Calculated properties

| Formula | Symmetry | Case | Method | Result |
|---|---|---|---|---|
| CsK2InCl6 | R-3 | - | DFT (r2SCAN) | mean atomic volume 34.7 Å^3/atom |
| Mg5SSe4 | Immm | at 4 GPa | hybrid DFT (HSE06) | calculated smallest direct gap 2.825 eV |